DFT results

[HSE] Ti4SSe7, sheet, on the lattice of Sn4SSe7: ionization potential (IP) = 6.26 eV
[GGA-PBE] GeO, nanosheet: ionization potential (IP) = 5.60 eV
[PBE0@PBE] InGaS2, nanosheet (remark: doubtful): ionization potential (IP) = 7.36 eV
[GGA-PBE] Zr2TiS3Se3, nanosheet: ionization potential (IP) = 5.67 eV
[HSE06@PBE] In2SeS, nanosheet, biaxial strain ε∥ = +1.2% (remark: doubtful): ionization potential (IP) = 6.64 eV
[SCAN] SnGeSe4, sheet, -2.4% biaxial strain in its plane: ionization potential (IP) = 5.70 eV
[GGA-PBEsol] WMoS4, nanosheet, biaxial strain ε∥ = +4%: ionization potential (IP) = 5.67 eV
[vdW-DF-C09] GeBi2Te4, nanosheet: ionization potential (IP) = 5.24 eV
[SCAN] BiSbSeTe2, nanosheet, biaxial strain ε∥ = -1%: ionization potential (IP) = 5.27 eV
[HSE] Sn4SSe7, nanosheet (remark: doubtful): ionization potential (IP) = 6.64 eV
[r²SCAN] SiP, nanosheet, biaxial strain ε∥ = +2%: ionization potential (IP) = 5.95 eV
[RPBE] GeBi2S2Te2, sheet, +1.5% biaxial strain in its plane (remark: doubtful): ionization potential (IP) = 5.29 eV
[PBE+D3(BJ)] BiSbTe3, nanosheet, biaxial strain ε∥ = -3%: ionization potential (IP) = 4.78 eV
[HSE06@PBE] In2GaSe2S, nanosheet, uniaxial Δa/a0 = -1.5%, with a the shortest lattice vector: ionization potential (IP) = 6.42 eV
[r²SCAN] GaCl3, nanosheet: ionization potential (IP) = 8.33 eV
[WC] MgBi2Se4, nanosheet, same cell size and shape as MgIn2Se4: ionization potential (IP) = 4.93 eV
[GGA-PBE] MoTe2, sheet: ionization potential (IP) = 4.88 eV
[PW91] In3AlGa2Se6, sheet, +4.8% biaxial strain in its plane (remark: doubtful): ionization potential (IP) = 5.65 eV
[LDA] SnBr2, nanosheet: ionization potential (IP) = 6.52 eV
[GGA-PBE] ScTeCl, nanosheet, biaxial strain ε∥ = +3% (remark: doubtful): ionization potential (IP) = 5.12 eV
[GGA-PBE] MoSeTe, sheet, +2.4% biaxial strain in its plane: ionization potential (IP) = 5.13 eV
[HSE06@PBE] TlGaTe2, nanosheet, uniaxial strain of -1.5% in the sheet plane, transverse to the shortest primitive vector (remark: doubtful): ionization potential (IP) = 4.89 eV
[HSE06@PBE] SnSSe, sheet, +1.5% uniaxial strain in its plane, at right angles to a shortest lattice vector, other dimensions held (remark: doubtful): ionization potential (IP) = 6.92 eV
[SCAN] BN, sheet: ionization potential (IP) = 6.05 eV
[MS2] Zr2SSe3, sheet, on the lattice of Sn2SSe3 (remark: doubtful): ionization potential (IP) = 6.01 eV
[LDA] InBCO, nanosheet (remark: doubtful): ionization potential (IP) = 7.53 eV
[r2SCAN+rVV10] Bi2ScIn3Sb2Te12, nanosheet (remark: doubtful): ionization potential (IP) = 5.37 eV
[GGA-PBEsol] SnPt2TeS2Se3, nanosheet (remark: doubtful): ionization potential (IP) = 5.73 eV
[HSE] SnPtS4, nanosheet, uniaxial Δa/a0 = +2%, with a the shortest lattice vector: ionization potential (IP) = 6.89 eV
[LAK] Zn2NBr, nanosheet, same cell size and shape as Zn2NCl (remark: doubtful): ionization potential (IP) = 4.18 eV
[RPBE] As2SeS2, sheet: ionization potential (IP) = 5.64 eV
[GGA-PBE] Al4Te2SeS, nanosheet (remark: doubtful): ionization potential (IP) = 5.21 eV